Computed values

GGA-PBEsol predicts that SnSi₅C₃Ge₃ [#156] has a volume of 15 Å³/atom.
HSE03 gives NpBr₃ (neptunium tribromide) [#176] (ε_biax = +2.4% in the (0001) plane) a calculated band gap of 3.0 eV.